DFT results

We ran DFT (LDA) on CdZnSSe (P3m1) and found that its cell volume per atom is 23 Å^3/atom.
When tetragonal Ga₄SiGeTe₂ (I4̄) is calculated with PET-OMat-S (machine-learned potential), the shear sound speed (polycrystalline) is 2.383 km/s and the θD from elastic constants is 261.6 K.
When orthorhombic intermetallic Sc₄CuRuAg₄ (Cmmm) is calculated with hybrid DFT (HSE06), the N(E) within ~0.4 eV of EF is 0.471 states/eV per atom, the GH is 37.28 GPa, the Young's modulus (Voigt–Reuss–Hill average) is 99.63 GPa, the highest Γ-point phonon frequency of the simulation cell is 253.2 cm^-1, the Poisson's ratio (Hill) is 0.336 and the polycrystalline longitudinal elastic wave velocity vl is 4.598 km/s.
We ran DFT (PBEsol) on triclinic W₃NbMo₂Ru₃Ni₃ (P1̄) (remark: doubtful: the average over energy may be far from the value at the Fermi level itself, and can even change the other way) and found that its N(E) within ~0.4 eV of EF is 0.656 states/eV per atom.
We ran hybrid DFT (HSE06) on L12 TiRh₃ (-3% uniaxial strain along [001]) (remark: without LO-TO splitting) and found that its ω_max(Γ) is 243 cm^-1.
When Ti3Au (P4/mmm) (+1% biaxial strain in the (001) plane) is calculated with PET-OMAD-S (machine-learned potential), the E(ε) − E(0) is 0.351 meV atom⁻¹ and the average in-plane stress (tensile positive) is 0.296 GPa.
When trigonal intermetallic Y₃PdIn₂ (P3̄m1) is calculated with r2SCAN+SOC, the cell volume per atom is 25 Å^3/atom.
When tetragonal barium strontium zirconium oxide Ba₂Sr₄ZrO₈ (I4/mmm) is calculated with SevenNet-0 (machine-learned potential), the shear sound speed (polycrystalline) is 2.936 km/s and the θD from elastic constants is 364.3 K.